1. Pd: AM05 (remark: doubtful: the average over energy may be far from the value at the Fermi level itself, and can even change the other way) DOS within ~0.4 eV of EF 1.584 states/eV per atom
2. Ga3In2Sc3 in P-6m2, no. 187: DFT-PBE DOS within ~0.4 eV of EF 0.787 states/eV per atom
3. MoFe in Pm-3m, no. 221: DFT-PBEsol DOS within ~0.4 eV of EF 1.098 states/eV per atom, spin polarisation of the electronic states near the Fermi level 36.46 %, largest atomic spin magnetic moment 1.785 μB, alloy formation energy referenced to the Im-3m phases of molybdenum and iron 174.0 meV per atom
4. WSiC2 in P63mc, no. 186: BLYP DOS within ~0.4 eV of EF 0.402 states/eV per atom